Computed values

crystal & case & method & remark & result \\
\hline
W(NtBu)2(NMe2)2 adsorbed on bare AlN(10-10) & not dissociated, surface concentration 0.59E14 cm-2 & r2SCAN+rVV10 & not checked against measurements; at best metastable, as a reacted form is lower in r2SCAN+rVV10 & adsorption energy (negative if bound) -4.84 eV \\
AlH2(Me-amd) adsorbed on Al-terminated Ni2Al3(10-11) & Me-amd: N,N'-dimethylacetamidinate & RPBE//rev-vdW-DF2 & the same calculation in rev-vdW-DF2 missed its lab check & adsorption energy (negative if bound) -1.24 eV; formation energy (against Al(s), CH4(g), NH3(g) and H2(g)) 3.75 eV \\
Zr(NEtMe)4 adsorbed on Si0.5Ge0.5(100), with OH on each dimer's Si and H on its Ge, on alternate sides of the row & not dissociated, surface concentration 0.41E14 cm-2 & rev-vdW-DF2//r2SCAN+rVV10 & not checked against measurements; one random arrangement of the alloy; at best metastable, as a reacted form is lower in r2SCAN+rVV10 & adsorption energy (negative if bound) -0.93 eV \\
ZnEt2 adsorbed on Ge(111), with one Cl on each top Ge atom & not dissociated, surface concentration 0.80E14 cm-2 & RPBE-D3//r2SCAN+rVV10 & not checked against measurements; at best metastable, as a reacted form is lower in r2SCAN+rVV10 & adsorption energy (negative if bound) -0.35 eV \\
RhCp(CO)2 adsorbed on Rh(211) precovered with 7.3 CO per nm² & 1.78 nm² cell & rev-vdW-DF2 & this method missed its lab check on clean surfaces & adsorption energy (negative if bound) -3.48 eV \\
W(CO)$_6$ on an initially clean (110) surface of InP & not dissociated, surface concentration 0.68E14 cm-2 & rev-vdW-DF2//r2SCAN+rVV10 & the same calculation in r2SCAN+rVV10 missed its lab check & adsorption energy (negative if bound) -0.48 eV \\
Ru(C2H5)Cp(CO)2 adsorbed on Ru(10-15) precovered with 1.8 (Cp) per nm² & surface cell area 1.69 nm² & optB88-vdW//rev-vdW-DF2 & the same calculation in rev-vdW-DF2 missed its lab check on clean surfaces & adsorption energy (negative if bound) -3.19 eV \\
H2 adsorbed on Ir(111) precovered with 2.5 hfac per nm² & 1.61 nm² cell, hfac: hexafluoroacetylacetonate & RPBE//rev-vdW-DF2 & the same calculation in rev-vdW-DF2 missed its lab check on clean surfaces; an adsorbed state may be short-lived; only a state on top of the layer, and a chemisorbed one may have been missed; it may split as it lands & adsorption energy (negative if bound) 0.00 eV \\
SiHCl$_3$ adsorbed on silicon-terminated Mo$_3$Si(110) after deposition of 8.9 at./nm² of silicon & surface cell area 1.35 nm² & optB88-vdW//rev-vdW-DF2 & the same calculation in rev-vdW-DF2 missed its lab check on clean surfaces & adsorption energy (negative if bound) -0.60 eV \\
SiH$_3$CH$_3$ adsorbed on the CH$_3$-precovered, Si-terminated C54-TiSi$_2$(111) surface (10.3 CH$_3$/nm²) & surface cell area 1.36 nm² & r2SCAN+rVV10//rev-vdW-DF2 & the same calculation in rev-vdW-DF2 missed its lab check on clean surfaces; the surface itself rearranges; the layer rearranges into a lower form than its reference; the layer has a lower arrangement that the search missed; may include a further rebuilding of the surface & adsorption energy (negative if bound) -0.26 eV \\
Al(hfac)(CH3)2 adsorbed on Al/Cu-terminated η2-CuAl(001) (axes b < c < a) & hfac: hexafluoroacetylacetonate & RPBE//rev-vdW-DF2 & the same calculation in rev-vdW-DF2 missed its lab check & adsorption energy (negative if bound) -0.69 eV; formation energy (against Al(s), CH4(g), H2O(g), HF(g) and H2(g)) 10.35 eV \\
AlH$_3$(N(CH$_3$)$_3$)* on Al-terminated NiAl(100) & - & RPBE//rev-vdW-DF2 & the same calculation in rev-vdW-DF2 missed its lab check & adsorption energy (negative if bound) -1.94 eV; formation energy (against Al(s), CH4(g), NH3(g) and H2(g)) 1.43 eV \\
SiH$_3$CH$_3$ adsorbed on Si-terminated MnP-type RhSi(011) (axes b < a < c) precovered with 12.6 Si per nm² & surface cell area 1.58 nm² & rev-vdW-DF2 & this method missed its lab check on clean surfaces; the search may have missed a lower arrangement of the layer & adsorption energy (negative if bound) -0.35 eV \\
ZrCl$_4$ on the rutile GeO$_2$ (110) surface, bare & not dissociated, surface concentration 0.93E14 cm-2 & r2SCAN+rVV10 & not checked against measurements; depends on the slab's thickness & adsorption energy (negative if bound) -2.38 eV \\
RuCp2 adsorbed on bare tetragonal SrTiO3(001), SrO-ended & coverage 0.83 per nm², intact & HSE06-D3//r2SCAN+rVV10 & not checked against measurements; the real surface's reconstruction is left out & adsorption energy (negative if bound) -1.35 eV \\
Hf(NEtMe)4 adsorbed on fluorinated β-Ga2O3(010), with 2.9 terminal F and 8.7 bridging F per nm² & not dissociated, surface concentration 0.49E14 cm-2 & RPBE-D3//r2SCAN+rVV10 & not checked against measurements; the surface is metastable, as it has a lower form; a bond of the surface opens & adsorption energy (negative if bound) -2.89 eV \\
GaMe3 adsorbed on hydroxylated α-Al2O3(1-102), with 4.1 terminal OH and 4.1 bridging OH per nm² & coverage 0.82 per nm², intact & HSE06-D3//r2SCAN+rVV10 & not checked against measurements & adsorption energy (negative if bound) -1.38 eV \\
Ni(PF$_3$)$_4$ on Ni/Si-terminated NiSi(111) with 3.9 preadsorbed CH$_3$ per nm² & surface cell area 1.54 nm² & r2SCAN+rVV10//rev-vdW-DF2 & the same calculation in rev-vdW-DF2 missed its lab check on clean surfaces & adsorption energy (negative if bound) -0.58 eV; change in adsorption energy from the clean surface (positive if weaker) 0.06 eV \\
Si$_2$H$_6$ on acac-precovered Mo(321) (1.8 acac/nm²) & 1.67 nm² cell, acac: acetylacetonate & rev-vdW-DF2 & this method missed its lab check on clean surfaces; an adsorbed state may be short-lived; only a state on top of the layer, and a chemisorbed one may have been missed; it may split as it lands; the layer has a lower arrangement that the search missed & adsorption energy (negative if bound) -0.40 eV \\
GeH4 adsorbed on bare monoclinic HfO2(001) & coverage 0.95 per nm², intact & ωB97M-V//r2SCAN+rVV10 & not checked against measurements; the surface is metastable, as it has a lower form; at best metastable, as a reacted form is lower in r2SCAN+rVV10 & adsorption energy (negative if bound) -0.57 eV \\
HBr on an initially clean (110) surface of GaP & not dissociated, surface concentration 0.80E14 cm-2 & HSE06-D3//r2SCAN+rVV10 & the same calculation in r2SCAN+rVV10 missed its lab check; at best metastable, as a reacted form is lower in r2SCAN+rVV10 & adsorption energy (negative if bound) -0.50 eV \\
Hf(NEtMe)4 adsorbed on GaN(0001), with NH2 on three in four of the top Ga atoms and NH3 on the rest & coverage 0.95 per nm², intact & HSE06-D3//r2SCAN+rVV10 & not checked against measurements; the slab has an unscreened polarization field & adsorption energy (negative if bound) -0.98 eV \\
CO on the bare, symmetric-dimer (2×1)-reconstructed diamond(100) surface & not dissociated, surface concentration 0.99E14 cm-2 & RPBE-D3//r2SCAN+rVV10 & the same calculation in r2SCAN+rVV10 missed its lab check & adsorption energy (negative if bound) -1.25 eV \\
N$_2$O + clean bixbyite Y$_2$O$_3$(111) system & not dissociated, surface concentration 0.52E14 cm-2 & rev-vdW-DF2//r2SCAN+rVV10 & - & adsorption energy (negative if bound) -0.44 eV \\
SiH$_3$N(CH$_3$)$_2$ on Co/Si-terminated CoSi(100) with 3.4 preadsorbed CO per nm² & surface cell area 1.17 nm² & optB88-vdW//rev-vdW-DF2 & the same calculation in rev-vdW-DF2 missed its lab check on clean surfaces; an adsorbed state may be short-lived; it may split as it lands & adsorption energy (negative if bound) -2.21 eV \\
BDMADMS on bare Pd(111) & not dissociated, surface concentration 0.95E14 cm-2 & rev-vdW-DF2 & the same calculation in r2SCAN+rVV10 missed its lab check & adsorption energy (negative if bound) -1.53 eV \\
H2O2 adsorbed on bare hexagonal La2O3(0001) & coverage 0.83 per nm², intact & HSE06-D3//r2SCAN+rVV10 & at best metastable, as a reacted form is lower in r2SCAN+rVV10 & adsorption energy (negative if bound) -0.94 eV \\
pyridine adsorbed on bare Si(111), with adatoms and rest atoms (2×2) & not dissociated, surface concentration 0.65E14 cm-2 & HSE06-D3//r2SCAN+rVV10 & the same calculation in r2SCAN+rVV10 missed its lab check & adsorption energy (negative if bound) -1.66 eV \\
MeOH adsorbed on bare ZrN(100) & coverage 0.73 per nm², intact & RPBE & the same calculation in r2SCAN+rVV10 missed its lab check; the program warned about an electronic state & adsorption energy (negative if bound) -0.32 eV \\
WCl5 adsorbed on a free monolayer of WS2 & coverage 0.72 per nm², intact & r2SCAN+rVV10 & not checked against measurements & adsorption energy (negative if bound) -0.47 eV \\
TaCl$_5$ + clean bixbyite In$_2$O$_3$(111) system & not dissociated, surface concentration 0.56E14 cm-2 & RPBE-D3//r2SCAN+rVV10 & not checked against measurements; partly dissociated, with a bond stretched by over 18%; at best metastable, as a reacted form is lower in r2SCAN+rVV10 & adsorption energy (negative if bound) -2.43 eV \\
SiH3N(CH3)2 adsorbed on Si-terminated tetragonal WSi2(112) precovered with 8.0 Cl per nm² & 1.24 nm² cell & optB88-vdW//rev-vdW-DF2 & the same calculation in rev-vdW-DF2 missed its lab check on clean surfaces; the surface itself rearranges; the layer has a lower arrangement that the search missed; may include a further rebuilding of the surface & adsorption energy (negative if bound) -0.56 eV \\